DFT results

1. Cs2PbF6 in Fm-3m: DFT (PBEsol) calculated lowest direct bandgap 3.989 eV